First-principles data

compound & symmetry & system & method & remark & binding energy E$_b$ of one inserted Na atom [eV] & insertion voltage V$_{ins}$ (one Na atom added) [V] & ΔV on adding one Na atom [Å3] \\
\hline
Mg$_3$MoO$_6$ & R3, no. 146 & sodium at an interstitial site (Na$_{\mathrm{i}}$) & DFT-r2SCAN & with one Mg atom pushed out of its site & -0.11 & -0.11 & 14.7 \\